First-principles data

PBEsol run on BaMg2Pb3S6 (C2/m, No. 12) finished: V/N = 24.0 Å^3/atom
rev-vdW-DF2 run on RbTlCuAuI4 (C2) finished: V/N = 38.8 Å^3/atom
mBEEF run on Rb2LaScS4 (P2/m) finished: V/N = 28.0 Å^3/atom
PET-OMAD-S (machine-learned potential) run on SnSi5 (I-4m2), +3.6% uniaxial strain along [110] finished: V/N = 22.4 Å^3/atom
PBEsol run on NbTa10V (C2/m, No. 12) finished: V/N = 17.3 Å^3/atom
PBEsol run on cubic double perovskite strontium aluminum niobate finished: V/N = 11.7 Å^3/atom
r²SCAN run on AgCuLaZn3 (Amm2, No. 38) finished: V/N = 18.0 Å^3/atom
r²SCAN run on Au3BMg (Pm-3m, No. 221) finished: V/N = 16.7 Å^3/atom
MACE-MPA-0 (machine-learned potential) run on strontium hafnate (Cmcm, No. 63), +1.5% biaxial strain parallel to (010) finished: V/N = 14.2 Å^3/atom
MACE-MPA-0 (machine-learned potential) run on BaSrTa4O12 (P2/m) finished: V/N = 14.0 Å^3/atom
r²SCAN+D3(BJ) run on Li3O4Rh (Cmmm, No. 65) finished: V/N = 8.6 Å^3/atom
r²SCAN+rVV10 run on PbS4TeZn4 (R3m, No. 160) finished: V/N = 23.4 Å^3/atom